Calculations on the Zr_Hf-O_i complex in monoclinic HfO2 (charge +2, atom: O with 2 O at 1.47 to 1.50 Å and 2 Hf at 2.27 to 2.61 Å, part of the defect) with r2SCAN meta-GGA yield a ground-state partial charge on oxygen from Bader analysis of -0.15 e.
Calculations on the Al_Ga-O_i complex in Ga1 In1 O4 Zn1 in #10 (Ga and Zn ordered in rows, charge 0, on the O site with 1 Ga at 1.94 Å and 3 In at 2.21 to 2.23 Å) with r2SCAN meta-GGA yield a net Bader charge of one oxygen atom located 4.4 Å from the centre of the defect of -1.30 e.